Formula & Case & Theory & Remark & (+1/0) charge transition level above the VBM of amorphous In$_{3}$GaZn$_{2}$O$_{8}$ [eV] \\
\hline
Sn_In with added H near the a-Al$_{2}$O$_{3}$/a-In$_{3}$GaZn$_{2}$O$_{8}$ interface & z = 0.0 Å into amorphous Al$_{2}$O$_{3}$, with z = 0 at interface 1 & HISS & one site in one model; a metastable level in HSE06; the glass itself may hold the carrier; the same calculation in HSE06 missed its lab check & 2.93 \\
Al on In's site near the interface of amorphous HfO2 on amorphous In3GaZn2O8 & 3.3 Å into the amorphous In3GaZn2O8 from interface 1 & DFT (r2SCAN) & one site in one model; one charge is only metastable; the glass itself may hold the carrier; the same calculation in HSE06 missed its lab check & -0.61 \\